monoclinic ordered PbGe1.5Si1.5 (space group Pm) was studied in DFT-HSE06, where its energy of formation equals 0.25 eV per atom.
rhombohedral CsNa2LaI6 (cesium sodium lanthanum iodide) (space group R3) was studied in WC, where its volume equals 43.5 Å³ per atom.
MgLa2SiO6 (space group I4/m) (-2.4% biaxial strain in the (001) plane) was studied in DFT-r2SCAN, where its static permittivity equals 22.2.
PtSe2 (space group Fd-3m) (on the lattice of PtS2) was studied in DFT-HSE06, where its calculated band gap equals 0.76 eV. In experiments on PtSe2 (1T, P-3m1), the band gap is 0.62 eV (film, bilayer, scanning tunneling spectroscopy).
Within DFT-HSE06, IrPt2Sn (space group P4/mmm) is found to have a volume of 15.8 Å³ per atom.
Within HSE06+BSE, orthorhombic LiGaSSe (space group I212121) (-2% (010) biaxial strain) is found to have a refractive index at 589 nm with excitons of 2.573.
WPd2Ag (space group P4/mmm) was studied in DFT-HSE06, where its elastic constant C13 equals 130.8 GPa, its elastic constant C33 equals 225.5 GPa, its elastic constant C44 equals 85.64 GPa, its Poisson's ratio (Hill average) equals 0.316, its longitudinal speed of sound in a polycrystal equals 4.519 km/s and its transverse speed of sound in a polycrystal equals 2.345 km/s.
tetragonal Na2AlH5 (sodium aluminum hydride) (space group P4/mmm) was studied in vdW-DF3-opt1, where its volume equals 12.0 Å³ per atom.
Within DFT-PBEsol, orthorhombic NbAsS (space group Immm) (+3% strain along [001], no Poisson relaxation) is found to have a lowest optical phonon at the zone centre (negative if imaginary) of 34.65 cm⁻¹.
Within SevenNet-0 (machine-learned potential), orthorhombic Ta-W-Ru compound TaWRu (space group Amm2) is found to have a volume of 16.1 Å³ per atom.
orthorhombic V-In compound V3In (space group Cmmm) was studied in MS-B86bl, where its density of states within about 0.2 eV of the Fermi level equals 1.204 states/eV per atom and its mean Fermi velocity equals 2.602 10⁵ m/s.
rhombohedral Cs2AuCl (cesium gold chloride) (space group R3m) was studied in PET-MAD-S 1.6 (machine-learned potential), where its elastic constant C44 equals 8.92 GPa, its Poisson's ratio (Hill average) equals 0.324, its longitudinal speed of sound in a polycrystal equals 1.955 km/s, its transverse speed of sound in a polycrystal equals 0.998 km/s and its elastic Debye temperature equals 94.15 K.
Within DFT-PBEsol, cubic RbCaIrH6 (rubidium calcium iridium hydride) (space group F-43m) is found to have a volume of 12.5 Å³ per atom.
Within rVV10, trigonal W2CrSe4Te2 (space group P3m1) (uniaxially strained by -1.2% along [0001]) (remark: not the ground state; doubtful) is found to have an energy relative to the unstrained cell of 0.548 meV/atom and a uniaxial stress, positive in tension of -0.657 GPa.
AlTe (space group R-3m) was studied in r2SCAN+D3(BJ) (remark: without LO-TO splitting), where its top optical phonon equals 445 cm⁻¹.
Within DFT-HSE06, tetragonal LiTaN2 (lithium tantalum nitride) (space group I-42d) is found to have a calculated band gap of 3.05 eV.
Within DFT-PBEsol, BSi2As (space group I-42d) (+1.5% biaxial strain in the (001) plane) (remark: without LO-TO splitting) is found to have a top optical phonon of 727 cm⁻¹.
Within GFN1-xTB (tight binding), SC16 gallium arsenide (+2.25% (111) biaxial strain) is found to have an energy relative to the unstrained cell of 6.830 meV/atom and a mean in-plane stress, positive in tension of 2.121 GPa.
hexagonal AgCuGa2O4 (silver copper gallium oxide) (space group P-6m2) (3 GPa) was studied in MACE-MPA-0 (machine-learned potential) (remark: without LO-TO splitting), where its top optical phonon equals 678 cm⁻¹.
rhombohedral Sr-Cu-Al compound Sr2CuAl (space group R3m) was studied in MACE-MPA-0 (machine-learned potential), where its energy of formation equals -0.14 eV per atom.
triclinic CrBr2Cl (space group P1) was studied in DD-r2SCANH, where its largest spin moment on one atom equals 3.071 μB.
InAlTe2 (space group I4/mcm) was studied in DFT-r2SCAN, where its calculated band gap equals 0.16 eV.
monoclinic YSbO4 (space group P21/c) was studied in mTASK, where its mean electron mass equals 0.52 electron masses.
Within HSE03, rhombohedral Ti-Al compound Ti3Al2 (space group R-3m) is found to have a calculated band gap of 0.00 eV.